With PBEsol ΔSCF on r2SCAN+rVV10 geometries, we obtain for a surface Ru atom (bonded to 6 Al and 4 Ru, and to Cl of the adsorbate; 0.1 Å above the adsorbate-free surface's top heavy atom; one of 2 alike) beside reacted AlCl3 (split into AlCl2 (on Ru) and Cl (on Al and Ru)) on bare RuAl(110) (coverage 1.00 per nm²) (remark: its lab check passed, but had no case like this; its calibration, in a metal, may not carry over; other products may be lower) a Ru 3d5/2 binding energy (referenced to the Fermi level, calibrated to one measured line) of 278.65 eV.
With ωB97M-V/SMD//B3LYP-D4 with 12 explicit outer waters plus a DLPNO-CCSD(T) correction found without them, we obtain for the aqueous equilibrium [CrO3(OH)]⁻ + Cl⁻ + H⁺ ⇌ [CrO3Cl]⁻ + H2O (remark: not checked against measurements, and ωB97M-V/SMD's mean absolute error on binding constants is 1.8 log units; a large T1 diagnostic) a decimal logarithm of the equilibrium constant K at 25 °C of 2.5.
Calculations on gaseous InH3(NH3) (name: amminetrihydridoindium) with ωB97X-D3(BJ) yield a ZPVE of 1.530 eV, a lowest harmonic wavenumber ν̃_min of 60 cm^-1 and a largest harmonic wavenumber of 3632 cm^-1.
Calculations on Rh(acac)2* → Rh(CH3C(O)CHC(CH2)O)(acac)* + H* on Rh(211) (acac: acetylacetonate) with optB88-vdW//rev-vdW-DF2 (remark: the same calculation in rev-vdW-DF2 missed its lab check) yield an activation barrier relative to the adsorbed reactant of 0.37 eV.
With HSE06 ΔSCF on r2SCAN geometries, we obtain for a Zn atom (with a share of the trapped electrons; neighbours O at 2.08, 2.08, 2.08 and 2.30 Å; nearest metal Zn at 2.53 Å; 1.79 Å from the defect) at an O vacancy holding one H (charge -1; as H on metal; the missing O was bonded to 3 In and 1 Zn; nearest metals Zn at 1.5 Å, Zn at 1.7 Å, Zn at 1.8 Å, Zn at 2.4 Å and Zn at 3.2 Å) in amorphous InGaZnO4 (remark: not checked against measurements; a learned potential made the glass; metals trap two of the electrons, and in HSE06 such forms are almost never as stable as charge +1; includes a lasting rearrangement of the glass; without the cell's charged background, about 0.2 eV higher per unit of positive charge) a core-electron binding energy shift ΔCEBE of Zn 2p from the Zn mean in the defect-free film of -0.07 eV.
With scalar-relativistic PBE0, we obtain for the isolated neutral Sr–Pd diatomic system (lowest-lying state found, measured from the free-atom dissociation limit) (remark: not checked against measurements) an interaction energy at a separation of 1.3 Å of 46.04 eV, an interaction energy at a separation of 1.4 Å of 28.46 eV, an interaction energy at a separation of 1.5 Å of 17.18 eV, an interaction energy at a separation of 1.6 Å of 9.946 eV, an interaction energy at a separation of 1.8 Å of 2.395 eV and an interaction energy at a separation of 2 Å of -0.599 eV.
With DFT (r2SCAN), we obtain for V_O–N complex near the a-Al2O3/a-InGaZnO4 interface (2.4 Å deep in a-InGaZnO4, measured from interface 1) (remark: one site in one model; a nearby site is lower; a lower state of another sort isn't counted; a lower structure may be missing; includes a wider rearrangement of the stack; not checked against measurements) an E_bind of N (isolated-atom reference, positive = stable against loss of the atom), same charge +2 with and without the atom of 2.60 eV.
With transition-state theory on optB88-vdW//r2SCAN+rVV10, we obtain for the reaction Ru(EtCp)2 → C14H17Ru* + H* (by C-H scission; Ru(EtCp)2 = bis(ethylcyclopentadienyl)ruthenium) at a full inhibitor layer of 1,3-dimethylimidazol-2-ylidene (bound by IMe → C5H7N2* + ½ H2; 3.4 per nm²) on bare Cu(111) surface (in-plane cell area 1.48 nm², pressure of the gas 10 Pa) (remark: not checked against measurements; an unconfirmed saddle; assumes that the H is carried off; the inhibitors move aside, over an unknown barrier; with estimated vibrations) a base-10 logarithm of the per-site net rate in s⁻¹ at 150 °C, assuming no competing reactions of -20.9, a base-10 logarithm of the per-site net rate in s⁻¹ at 250 °C, assuming no competing reactions of -17.0 and a base-10 logarithm of the per-site net rate in s⁻¹ at 350 °C, assuming no competing reactions of -14.3.
Calculations on a C atom (in C6H17HfN2O; bonded to 3 H and C; one of 2 alike) of the adsorbed product of the step O-Hf(NEtMe)3* + H2O → O-Hf(NEtMe)2(OH)* + HNEtMe (earlier: Hf(NEtMe)4 binds at O-H and loses NEtMe as HNEtMe) on (001)-oriented monoclinic HfO2 after surface hydroxylation (7.6 × 10¹⁴ OH/cm² in bridging sites) (θ = 0.95 nm⁻²) with PBEsol ΔSCF on r2SCAN+rVV10 geometries (remark: not checked against measurements; the product may have lower forms) yield a C 1s core-level shift (CLS) relative to the C atom with 3 H and one C as nearest neighbors in the free Hf(NEtMe)4 molecule of -0.58 eV.
Calculations on the gas-phase dissociative ionization e⁻ + tBu-amd → (CH3)3CNCNC(CH3)3⁺ + CH3 + 2 e⁻ (parent molecule: the neutral radical of the N,N'-di-tert-butylacetamidinato ligand) with r2SCAN-D4//ωB97X-D3(BJ) (remark: not checked against measurements) yield a thermodynamic threshold energy at 0 K of 8.47 eV.
With DFT (r2SCAN), we obtain for an O atom (bonded to 2 Ga and 1 Zn; 2.51 Å from the defect) at an O vacancy (charge +2; the missing O was bonded to 1 Ga and 3 Zn; nearest metals Zn at 2.0 Å, Zn at 2.5 Å, Zn at 2.7 Å, Ga at 2.8 Å and Ga at 3.1 Å) in amorphous In-Ga-Zn oxide (In:Ga:Zn = 1:3:6) (remark: not checked against measurements; a learned potential made the glass; includes a lasting rearrangement of the glass; without the cell's charged background, about 0.2 eV higher per unit of positive charge; with the core hole its sign may differ) an O 1s XPS binding energy shift (initial-state approximation) referenced to the mean of all O sites in the defect-free film of 0.55 eV and an initial-state O 1s core-level binding energy shift relative to the same atom in the defect-free structure of 0.58 eV.
With hybrid DFT (HSE06), we obtain for the oxygen self-interstitial next to the oxygen self-interstitial in alpha-Al2O3 (charge +2, spin 1, about C1 symmetry, nucleus: O with 1 O at 1.38 Å and 2 Al at 1.83 to 1.87 Å, 3.19 Å from the atom with the most spin) a PAW-sphere p spin population of the atom of 0.042 electrons.
Calculations on gaseous GaMe2(hmds) (hmds: bis(trimethylsilyl)amido) with PBE0-D3(BJ) yield a permanent electric dipole moment of 0.67 D, an E_HOMO of -6.58 eV, a theoretical energy difference between the LUMO and the HOMO of 6.17 eV, a vibrational zero-point energy of 788.9 kJ/mol, an absolute entropy at 298 K (standard state) of 636 J/(mol K) and an ω of the strongest IR band (harmonic) of 987 cm^-1.
Calculations on an O atom (bonded to 3 In and 1 Ga at 2.11 to 2.23 Å) in a-In-Ga-O (cation ratio In:Ga = 2:1) (undefected host, quenched structure no. 1) with LAK on r2SCAN geometries (remark: such values missed their lab check; a learned potential made the glass) yield a ¹⁷O quadrupole coupling C_Q (eQV_zz/h) of 1.59 MHz.
Calculations on an In atom (neighbours O at 2.12, 2.16, 2.19, 2.19, 2.32 and 2.37 Å; nearest metal Zn at 2.97 Å; 5.64 Å from the defect) at an O vacancy (charge +1; the missing O was bonded to 1 In, 1 Ga and 2 Zn; nearest metals Ga at 1.9 Å, Zn at 2.0 Å, Zn at 2.4 Å, In at 2.6 Å and In at 3.4 Å) in amorphous phase of In-Ga-Zn-O with 3:1:2 cation stoichiometry with LAK on r2SCAN geometries (remark: a learned potential made the glass; this form is never the stable one in HSE06) yield an integrated s spin density within the atom's PAW sphere of 0.002 electrons, an atomic p spin population (PAW sphere) of 0.001 electrons and a d contribution to the atomic spin moment inside the PAW sphere of 0.001 electrons.
With HSE06 ΔSCF on r2SCAN+rVV10 geometries, we obtain for a C atom (in C6H19AlN3; bonded to 3 H and N; C-N 1.48 Å; one of 2 alike) of reacted Al(NMe2)3 (turned into C6H19AlN3 (with H from the slab, on O)) on α-cristobalite SiO2 (101) with silanol number α_OH = 4.9 nm⁻² (single silanols) (θ = 0.61 nm⁻²) (remark: its lab check passed, but had no case like this; other products may be lower) a BE(C 1s) relative to E_vac of the surface prior to adsorption (single-line experimental calibration) of 291.88 eV.
Calculations on the [1-10] step on the (110) surface of W [Im-3m, No. 229] (unreconstructed, monatomic step, from vicinal (3 3 -2), terrace width 4.7 Å) with DFT-PBEsol (remark: the same calculation in r2SCAN+rVV10 missed its lab check) yield a formation energy per step-edge period of 1031 meV and a ledge energy per unit length of 230.9 meV/Å.
Calculations on a Ga atom (bonded to 4 O; 3.09 Å from the defect) at interstitial H (charge -1; as a hydroxyl; nearest metals Zn at 2.3 Å, Zn at 2.6 Å, Zn at 2.6 Å, In at 2.7 Å and Ga at 3.0 Å) in amorphous phase of In-Ga-Zn-O with 5:1:3 cation stoichiometry with HSE06 on r2SCAN geometries (remark: such values missed their lab check; a learned potential made the glass; it may ionize in a larger cell; metals trap two of the electrons, and in HSE06 such forms are almost never as stable as charge +1) yield a C_Q (e²qQ/h) of ⁷¹Ga of 15.6 MHz.
Calculations on cyclo[C(CC)CHCHCCHCH]_ad + O_ad → cyclo[C(CC)CCHCCHCH]_ad + OH_ad on the (10-11) surface of Ru with harmonic transition-state theory on rev-vdW-DF2 (remark: this method missed its lab check on barriers) yield a log₁₀(k_1/s⁻¹), forward step, per site with θ = 1 for each adsorbed reactant, T = 200 °C of -4.9, a log₁₀(k_1/s⁻¹), forward step, per site with θ = 1 for each adsorbed reactant, T = 300 °C of -1.7, a log₁₀(k_1/s⁻¹), forward step, per site with θ = 1 for each adsorbed reactant, T = 400 °C of 0.5 and a log10(k_rev/s⁻¹) at 300 °C, per site at unit coverages of 3.9.
Calculations on SiH2Cl2 adsorbed on Si-terminated TiSi(210) (axes b < c < a) with r2SCAN+rVV10//rev-vdW-DF2 (remark: the same calculation in rev-vdW-DF2 missed its lab check on binding energies) yield a harmonic Gibbs free energy of adsorption at 10 Pa and 200 °C of -0.21 eV, a harmonic Gibbs free energy of adsorption at 10 Pa and 300 °C of 0.05 eV and a harmonic Gibbs free energy of adsorption at 10 Pa and 400 °C of 0.31 eV.
With RPBE on rescaled r2SCAN geometries, we obtain for F trapped at a vacancy of Al in Ni3Al [Pm-3m] (F next to 1 Al and 2 Ni, one Ni atom moved from its own site to a site of Al, including the vacancy's formation, F taken from HF with release of H2, removed Al referred to the pure element) (remark: not checked against measurements; run without spin, though r2SCAN would give the crystal moments) an energy of solution ΔE_sol (ZPE not included) of 4.85 eV and an energy of solution corrected for zero-point vibrations using r2SCAN frequencies of 4.78 eV.
With rev-vdW-DF2, we obtain for the reaction CH2CH(CH2)O* + O* → CH2CH(CH)O* + OH* on the Ir(211) surface (remark: this method missed its lab check) an E_TS − E_IS, with the reactants adsorbed separately as the initial state of 1.63 eV.
With r2SCAN+rVV10, we obtain for wurtzite Al0.75Sc0.25N with 8.33% Y on the cation sublattice ((0001) film under 0% biaxial strain, one quasirandom Al32Sc12Y4N48 supercell, lowest of the unconstrained polarization-reversal paths found, 48 f.u. reversed) a transition-state volume per cation of 23.81 Å³, a c/a ratio at the saddle point of 1.553 and a theoretical energy gap (at the transition state) of 3.49 eV.
With r2SCAN+rVV10, we obtain for the 180° DW on (11-20) in wurtzite-type Al0.917Sc0.042B0.042N (armchair-type inversion domain boundary, one disorder realization with 240 sites) (remark: not checked against measurements) a domain wall energy of 283 mJ/m² and a mean energy barrier for one-step propagation of a planar domain wall of 276 mJ/m².
With hybrid DFT (HSE06), we obtain for polar orthorhombic (Pca21) ZrO2 with Ca on 3.12% of the cation sites, compensating vacancies on 1.56% of the O sites and uncompensated vacancies on 3.12% of the O sites (stress-free, one quasi-random Zr31CaO61 cell) (remark: not checked against measurements) a Hill-averaged bulk modulus of 200 GPa and a Hill average of the shear modulus, μ_H of 96 GPa.
Calculations on aluminum on the tin site in rutile SnO2 [P4_2/mnm, No. 136] (charge 0, spin 1/2, about C2v symmetry, nucleus: Al with 6 O at 1.85 to 2.12 Å, part of the defect, 2.12 Å from the atom with the most spin) with PBEsol on HSE06 geometries (remark: the isotropic part lacks core polarization) yield an isotropic component of the aluminum-27 hyperfine interaction of -12.0 MHz and a ²⁷Al dipolar hyperfine coupling b (A_∥ = a_iso + 2b) of 0.34 MHz.
With ωB97M-V//ωB97X-D3(BJ), we obtain for the gas-phase dissociative ionization e⁻ + SnH2Et2 → SnH2Et + C2H5⁺ + 2 e⁻ (remark: not checked against measurements) a thermodynamic threshold energy at 0 K of 10.72 eV.
Calculations on aluminum at a substitutional site next to an interstitial cobalt atom in diamond cubic Si [Fd-3m, No. 227] (global-minimum configuration found for each charge state) with hybrid DFT (HSE06) yield a change in defect formation energy at -1.5% volumetric strain under hydrostatic deformation, charge state 0 of 76 meV, a change in defect formation energy at +1.5% volumetric strain under hydrostatic deformation, charge state 0 of -74 meV, a formation energy shift for q = 0 under -2% in-plane biaxial strain on (001), energetically preferred orientation of 123 meV, a formation energy shift for q = 0 under +2% in-plane biaxial strain on (001), energetically preferred orientation of -129 meV, a strain-induced shift in formation energy for the lowest-energy defect orientation, uniaxial stress along [110], -1% strain, q = 0 of 21 meV and a strain-induced shift in formation energy for the lowest-energy defect orientation, uniaxial stress along [110], +1% strain, q = 0 of -38 meV.
Calculations on the aqueous Ge(OH)3-OGeH3 + HF + H3O⁺ reaction (Ge–O cleavage, GeO2 cluster model) (3 additional explicit water molecules, 1 M preassociated etchant, associative pathway) with ωB97M-V/C-PCM//B3LYP-D4 (remark: this method missed its lab check; the change with temperature is unreliable) yield a base-10 logarithm of the per-bond Eyring rate in s⁻¹ at 80 °C and a pre-associated etchant concentration of 1 mol L⁻¹ of 4.6.
With r2SCAN+rVV10, we obtain for a Pca2_1 Hf0.5Zr0.5O2 (100) slab in vacuum (6 cation layers) (spontaneous polarization along c, Hf/Zr/Hf/Zr plane sequence, top and bottom surfaces each with 2 H2O added per 26 Å²) (remark: not checked against measurements) a surface stress along the 5.04 Å cell edge (tensile positive) of 1.03 N/m, a surface stress τ transverse to the 5.04 Å unit-cell edge (τ > 0 tensile) of -1.69 N/m and an absolute off-diagonal component of the surface stress tensor, with one axis along the 5.04 Å cell edge of 0.21 N/m.
Calculations on the reaction GeH4(g) → GeH3* + H* (dissociative adsorption) at two bonded surface atoms (bare Ge and bare Ge) on Si(110) with H termination away from the reaction site (1.25 nm² supercell) with r2SCAN+rVV10 yield a d(Ge–Ge) at the TS (bond formed) of 2.95 Å, a d(H–Ge) at the TS (bond formed) of 1.64 Å, a transition-state interatomic distance of the Ge–H bond broken in the reaction of 1.91 Å and a lower bound on the size of the imaginary frequency along the reaction coordinate at the TS of 378 cm^-1.
Calculations on the vacancy-mediated Pt self-diffusion jump in platinum silicide Pt2Si [I4/mmm, No. 139] (d = 2.98 Å, Δ(x, y, z) = (0, 0, -0.5) in fractional coordinates) with LAK + a wind-force scattering model (remark: the same calculation in r2SCAN missed its lab check; the scattering model may not suit this case; the calculated sign isn't robust; its sign is often wrong in transition metals; the jump passes through an intermediate minimum) yield an electromigration wind-force coefficient K, Z*_wind × ρ, with j parallel to the jump vector (negative = force in the direction of electron flow) of 18 uOhm cm.